Computed values

Calculations on alpha-MgCl2 [R-3m] with r2SCAN+rVV10 yield a crystal density of 2.18 g/cm³, an energy above the convex hull of competing phases of 16 meV per atom and a cohesive energy of 3.69 eV atom⁻¹. When it is measured, the density is 2.32 g/cm³ (rhombohedral) and the cohesive energy is 247 kcal/mol (total bonding energy per mole of formula units). Calculations on Ti4Hf7N12 [R-3m, no. 166] with r²SCAN yield a crystal density of 10.11 g/cm³ and a cohesive energy of 7.05 eV atom⁻¹. With r²SCAN, we obtain for beta-MoAg2O4 a crystal density of 6.20 g/cm³, an energy above the convex hull of competing phases of -24 meV per atom and a cohesive energy of 4.54 eV atom⁻¹. Experimentally, it has a density of 6.18 g/cm³. With r²SCAN, we obtain for corundum-type Ga2O3 a crystal density of 6.46 g/cm³, an energy above the convex hull of competing phases of 18 meV per atom and a cohesive energy of 4.91 eV atom⁻¹. Experiment gives it a density of 6.44 g/cm³ (alpha). Experiment gives Ga2O3 (C2/m) a cohesive energy of 4.94 eV per atom (heats of formation). Calculations on LaTe [Pm-3m, no. 221] with GGA-PBE yield a crystal density of 7.23 g/cm³, an energy above the convex hull of competing phases of 126 meV per atom, a cohesive energy of 4.79 eV atom⁻¹ and an electronic density of states at the Fermi level N(EF) of 0.72 per eV per atom. As measured, LaTe (cubic, Fm-3m) has a density of 6.68 g/cm³ (theoretical density). With r²SCAN, we obtain for Au [P63/mmc, no. 194] a crystal density of 18.64 g/cm³, a cohesive energy of 3.42 eV atom⁻¹ and an electronic density of states at the Fermi level N(EF) of 0.274 per eV per atom. Experiment gives Au (Fm-3m) a cohesive energy of 3.79 eV per atom (0 K). Experiment gives Au (fcc, Fm-3m) a density of 19.32 g/cm³ (273 K). With r²SCAN, we obtain for Ac2GdLaO6 [Pm, no. 6] a crystal density of 8.34 g/cm³, an energy above the convex hull of competing phases of 28 meV per atom and a cohesive energy of 6.83 eV atom⁻¹. With GGA-PBE, we obtain for Ir2GaB2 [I4/mmm] a crystal density of 13.56 g/cm³, an energy above the convex hull of competing phases of -7 meV per atom, a cohesive energy of 6.23 eV atom⁻¹ and an electronic density of states at the Fermi level N(EF) of 0.36 per eV per atom. With r²SCAN, we obtain for Al2CaO4 [P2/m, no. 10] a crystal density of 3.48 g/cm³ and a cohesive energy of 6.17 eV atom⁻¹. In experiments on Al2CaO4 (krotite, P21/c), the density is 2.94 g/cm³. Calculations on ZnBaOS [P63mc, no. 186] with r²SCAN yield a crystal density of 4.85 g/cm³, an energy above the convex hull of competing phases of 66 meV per atom and a cohesive energy of 4.31 eV atom⁻¹. Calculations on Ho3SnC [Pm-3m] with GGA-PBEsol yield a crystal density of 9.42 g/cm³ and an electronic density of states at the Fermi level N(EF) of 0.39 per eV per atom. With r2SCAN+rVV10, we obtain for In2LiS3I [Cm, no. 8] a crystal density of 4.07 g/cm³, an energy above the convex hull of competing phases of 47 meV per atom and a cohesive energy of 3.42 eV atom⁻¹. Calculations on Pt3PaGe [P4mm, no. 99] with r²SCAN yield a crystal density of 15.88 g/cm³, an energy above the convex hull of competing phases of 37 meV per atom, a cohesive energy of 6.33 eV atom⁻¹ and an electronic density of states at the Fermi level N(EF) of 0.53 per eV per atom. Calculations on BiAuPd6 [Fm-3m, no. 225] with r2SCAN+rVV10 yield a crystal density of 13.51 g/cm³, an energy above the convex hull of competing phases of -14 meV per atom, a cohesive energy of 4.32 eV atom⁻¹ and an electronic density of states at the Fermi level N(EF) of 0.57 per eV per atom. Calculations on SnCoY [Pnma, no. 62] with r²SCAN yield a crystal density of 7.00 g/cm³, an energy above the convex hull of competing phases of 66 meV per atom and a cohesive energy of 4.54 eV atom⁻¹. With r2SCAN+rVV10, we obtain for Bi2PtRb4 [Immm, no. 71] a crystal density of 4.91 g/cm³ and a cohesive energy of 2.34 eV atom⁻¹. Calculations on Al4Y3C5 [P3m1, no. 156] with r²SCAN yield a crystal density of 4.22 g/cm³, a cohesive energy of 5.75 eV atom⁻¹ and an electronic density of states at the Fermi level N(EF) of 0.227 per eV per atom. Calculations on spinel Al2ZnS4 with r²SCAN yield a crystal density of 3.27 g/cm³, an energy above the convex hull of competing phases of -27 meV per atom and a cohesive energy of 4.13 eV atom⁻¹. Measurements on Al2ZnS4 (Fd-3m) find a density of 3.3 g/cm³ (spinel). Calculations on rhombohedral LaOF [R-3m, no. 166] with r2SCAN+rVV10 yield a crystal density of 6.10 g/cm³, an energy above the convex hull of competing phases of -54 meV per atom and a cohesive energy of 6.86 eV atom⁻¹. In experiments on LaOF (phase not stated), the density is 6.02 g/cm³. Calculations on PbNa2Cl6 [P-31m, no. 162] with r2SCAN+rVV10 yield a crystal density of 3.37 g/cm³, an energy above the convex hull of competing phases of 63 meV per atom and a cohesive energy of 2.90 eV atom⁻¹. Calculations on Y8Sb7 [Fm-3m, no. 225] with r²SCAN yield a crystal density of 5.55 g/cm³, an energy above the convex hull of competing phases of 69 meV per atom, a cohesive energy of 4.63 eV atom⁻¹ and an electronic density of states at the Fermi level N(EF) of 0.33 per eV per atom. Calculations on BiLiO3 [C2/m, no. 12] with r2SCAN+rVV10 yield a crystal density of 6.66 g/cm³ and a cohesive energy of 3.86 eV atom⁻¹. With r²SCAN, we obtain for BaRh2B2 [Fddd] a crystal density of 7.57 g/cm³, an energy above the convex hull of competing phases of 47 meV per atom, a cohesive energy of 5.59 eV atom⁻¹ and an electronic density of states at the Fermi level N(EF) of 0.23 per eV per atom. With r2SCAN+rVV10, we obtain for marcasite-type RuSb2 [Pnnm] a crystal density of 8.97 g/cm³, an energy above the convex hull of competing phases of -153 meV per atom and a cohesive energy of 4.39 eV atom⁻¹. When RuSb2 (Pnnm) is measured, the density is 9.063 g/cm³ (loellingite, 298 K).